BiAl(AsO3)(BO3) [P21], (10-1) surface | DFT (r2SCAN) | surface energy γ: 0.74 J/m^2
Bi2TeS2 [R3m] | rev-vdW-DF2 | calculated E_gap: 0.61 eV